La3SnSb (Cmmm) by r2SCAN+rVV10 -> density 6.58 g/cm³, energy above competing phases 21 meV/atom, cohesive energy 4.85 eV/atom, states at Fermi level 0.36 per eV per atom
IrAsSe (Pmn21) by r2SCAN+rVV10 -> density 10.51 g/cm³, energy above competing phases 41 meV/atom, cohesive energy 5.04 eV/atom; vs observed: IrAsSe (pyrite-type derivative): density 10.97 g/cm³ (298 K, X-ray density)